{"formula": "B substituting for Si at the Σ9 (221)[1-10] symmetric tilt grain boundary of fluorite CoSi2", "case": "number of solute atoms per unit GB area = 0.79 nm⁻²", "xc": "DFT (r2SCAN)", "remark": "not checked against measurements", "segregation energy from the same sort of site in bulk CoSi2 (negative if bound) (most stable site) [eV]": -1.17}